Simulation summary

Task: estimate the r²SCAN+rVV10 result for NH2 on an unpassivated rutile SnO2(110) surface (undissociated, 0.78 molecules/nm²) (remark: not checked against measurements; depends on the slab's thickness).
Answer: adsorption energy (negative if bound) -1.70 eV

Task: estimate the r²SCAN+rVV10 result for a single In adatom on monolayer 1T-SnS2 (remark: may depend on the cell and k-mesh).
Answer: distance to the nearest S atom (at the easiest hop's saddle) 2.83 Å, height above the clean surface's outermost atom (at the easiest hop's saddle) 2.14 Å, Bader charge (at the easiest hop's saddle) 0.71 e and magnitude of its Hirshfeld spin moment (at the easiest hop's saddle) 0.00 μB

Q: What does DFT (LDA) give for (In, F) co-substituted perovskite BaZrO3 (1 In on Zr sites and 1 F on O sites per 8 formula units) (min-energy config. found, stress = 0, SG Pm, axes apc ≤ bpc ≤ cpc) (remark: not checked against measurements)?
A: The lattice constant a is 4.131 Å, the lattice constant b is 4.156 Å, the lattice constant c is 4.163 Å, the volume per formula unit is 71.46 Å³ and the mean bond angle at the anions that join octahedra is 169.8 degrees.

Q: What does r²SCAN-D4/SMD//B3LYP-D4 give for the process HCl + GeF3(NH2) → NH3 + GeF3Cl in the aqueous phase (purely implicit solvation in pure water, undissociated molecules at 1 M) (remark: checked against only a few measurements)?
A: The Gibbs energy of reaction at 25 °C is -16.0 kJ/mol.

Task: estimate the G0W0@ωB97X-D3(BJ)//ωB97X-D3(BJ) result for gaseous ScCp2(SH) (name: bis(cyclopentadienyl)(sulfanyl)scandium) (remark: not checked against measurements).
Answer: binding energy of occupied level 7 (counted from the highest, with levels of like energy grouped) 13.1 eV, binding energy of occupied level 8 (counted from the highest, with levels of like energy grouped) 13.3 eV, binding energy of occupied level 9 (counted from the highest, with levels of like energy grouped) 13.8 eV, binding energy of occupied level 10 (counted from the highest, with levels of like energy grouped) 13.9 eV, binding energy of occupied level 11 (counted from the highest, with levels of like energy grouped) 17.7 eV and binding energy of occupied level 12 (counted from the highest, with levels of like energy grouped) 18.2 eV

Q: What does HSE06-D3(BJ)//r²SCAN+rVV10 give for the etch step *Ga + *NH2 + HF(g) + HF(g) → *Ga-F + HF(g) + NH3(g) (HF turning NH2 into NH3, with a second HF as the proton's relay) on GaN(10-10), with one NH2 on each top Ga and one H on each top N (0.99 nm² cell) (remark: not checked against measurements)?
A: The reaction energy (from the separated reactants to the separated products) is -0.84 eV, the reaction energy (from the separated reactants to the adsorbed products, before desorption) is -1.75 eV and the desorption energy of both gaseous products is 0.91 eV.

Q: What does DD-PBE0 on HSE06 geometries give for the Sr_Hf–F_O complex in m-hafnium dioxide (charge 0, spin 1/2, on the O site with 3 Hf at a mean 2.08 Å, about C1 symmetry, nucleus: Hf with 7 O at 2.04 to 2.23 Å, 3.08 Å from the atom with the most spin) (remark: this charge is never the stable one)?
A: The net spin on the atom (in its Voronoi cell) is -0.004 electrons.

Task: estimate the PBE0-D3(BJ) on r²SCAN+rVV10 geometries result for the reaction Si-O + H2 → Si-H + H-O of one molecule with one Si-O bond in non-crystalline Hf2Si2O5N2 (minimum from a search over such bonds) (remark: the same calculation in r2SCAN+rVV10 missed its lab check on reaction energies; a learned potential made the glass; the search is unsure in glasses with a metal).
Answer: reaction energy (from the free gas and the empty glass, negative if favourable) 0.06 eV